Simulation summary

At the r²SCAN level, Sn3NiLa (space group No. 65) shows an average Bader volume per La atom of 23.8 Å^3, an average Bader volume per Ni atom of 16.6 Å^3 and an average Bader volume per Sn atom of 27.2 Å^3.
At the r2SCAN+rVV10 level, GaYSe2 (space group No. 166) shows an average Bader volume per Y atom of 15.3 Å^3, an average Bader volume per Ga atom of 22.3 Å^3 and an average Bader volume per Se atom of 33.3 Å^3.
At the r²SCAN level, Y2BaGe3O10 (space group No. 11) shows an average Bader volume per Ba atom of 25.6 Å^3, an average Bader volume per Y atom of 12.9 Å^3, an average Bader volume per Ge atom of 7.8 Å^3 and an average Bader volume per O atom of 15.9 Å^3.
According to r²SCAN, NiSc2Ge3 (space group No. 8) has an average Bader volume per Sc atom of 11.5 Å^3, an average Bader volume per Ni atom of 15.5 Å^3 and an average Bader volume per Ge atom of 20.7 Å^3.
According to r2SCAN+U, Fe2K3O4 (space group No. 43) has an average Bader volume per K atom of 18.7 Å^3, an average Bader volume per Fe atom of 11.0 Å^3 and an average Bader volume per O atom of 16.3 Å^3.
At the r²SCAN level, RhCdLa2O6 (space group No. 14) shows an average Bader volume per La atom of 18.0 Å^3, an average Bader volume per Cd atom of 13.3 Å^3, an average Bader volume per Rh atom of 10.8 Å^3 and an average Bader volume per O atom of 12.5 Å^3.
At the r²SCAN level, ScCuFrF6 (space group No. 74) shows an average Bader volume per Fr atom of 42.5 Å^3, an average Bader volume per Cu atom of 8.7 Å^3, an average Bader volume per Sc atom of 8.1 Å^3 and an average Bader volume per F atom of 15.2 Å^3.
According to r²SCAN, HfCo6Ga6 (space group Immm) has an average Bader volume per Hf atom of 14.2 Å^3, an average Bader volume per Co atom of 12.2 Å^3 and an average Bader volume per Ga atom of 14.2 Å^3.
According to r²SCAN, AlSr2LiSi2 (space group No. 72) has an average Bader volume per Li atom of 3.7 Å^3, an average Bader volume per Sr atom of 21.4 Å^3, an average Bader volume per Al atom of 10.1 Å^3 and an average Bader volume per Si atom of 43.3 Å^3.
According to r2SCAN+U, NiGeB2O6 (space group No. 148) has an average Bader volume per Ni atom of 8.8 Å^3, an average Bader volume per Ge atom of 5.9 Å^3, an average Bader volume per B atom of 1.4 Å^3 and an average Bader volume per O atom of 11.4 Å^3.
At the r²SCAN level, Au2RaO4 (space group No. 88) shows an average Bader volume per Ra atom of 27.0 Å^3, an average Bader volume per Au atom of 17.4 Å^3 and an average Bader volume per O atom of 12.6 Å^3.
At the r2SCAN+rVV10 level, C5H5CuN3O6 (space group No. 15) shows an average Bader volume per Cu atom of 10.0 Å^3, an average Bader volume per C atom of 8.1 Å^3, an average Bader volume per O atom of 16.4 Å^3, an average Bader volume per N atom of 10.1 Å^3 and an average Bader volume per H atom of 4.2 Å^3.
At the r2SCAN+rVV10 level, C23H16O (space group No. 2) shows an average Bader volume per C atom of 10.8 Å^3, an average Bader volume per H atom of 6.6 Å^3 and an average Bader volume per O atom of 18.7 Å^3.
According to r²SCAN, Pu2Al3Ge (space group R-3m) has an average Bader volume per Pu atom of 22.4 Å^3, an average Bader volume per Al atom of 16.4 Å^3 and an average Bader volume per Ge atom of 24.7 Å^3.
At the r²SCAN level, CaPdCu4 (space group P-6m2) shows an average Bader volume per Ca atom of 13.2 Å^3, an average Bader volume per Pd atom of 19.1 Å^3 and an average Bader volume per Cu atom of 14.9 Å^3.
According to r²SCAN, Ca2TiO4 (space group Fddd) has an average Bader volume per Ca atom of 12.6 Å^3, an average Bader volume per Ti atom of 8.3 Å^3 and an average Bader volume per O atom of 16.7 Å^3.